Simulation summary

At the ωB97M-V/SMD//B3LYP-D4 with no outer waters level, [V(NH2OH)(H2O)5]³⁺ in aqueous solution (octahedral, triplet, ligand bound by 1 O on N, protonated at amine N; ligand, in any protonation state: hydroxylamine) shows an intrinsic atomic orbital charge on V of 1.52 e, an intrinsic atomic orbital charge on the NH2OH ligand of 0.43 e, a mean intrinsic atomic orbital charge per water ligand of 0.21 e, an intrinsic atomic orbital charge on the most positive H of 0.454 e and a spin population on V of 2.00.